TiMoGe2Si2 (space group Amm2, orthorhombic), +1% uniaxial strain along [001] by GGA-PBEsol → density of states within about 0.2 eV of the Fermi level 0.424 states/eV per atom, energy relative to the unstrained cell 1.346 meV/atom, uniaxial stress, positive in tension 3.051 GPa
ZrRhNiCu (space group Pmmm, orthorhombic) by HSE06 → density of states within about 0.2 eV of the Fermi level 0.210 states/eV per atom, mean Fermi velocity 3.920 10⁵ m/s, shear modulus (Hill average) 84.22 GPa, Young's modulus (Hill average) 218.8 GPa, Poisson's ratio (Hill average) 0.299, longitudinal speed of sound in a polycrystal 5.593 km/s
La2Sn2Te (space group R-3m, rhombohedral) by HSEsol+SOC → density of states within about 0.2 eV of the Fermi level 0.319 states/eV per atom
YPd (space group Cmcm, orthorhombic), -1.2% uniaxial strain along [010] by HSE03 → density of states within about 0.2 eV of the Fermi level 0.575 states/eV per atom, mean Fermi velocity 5.258 10⁵ m/s, energy relative to the unstrained cell 0.816 meV/atom, uniaxial stress, positive in tension -0.954 GPa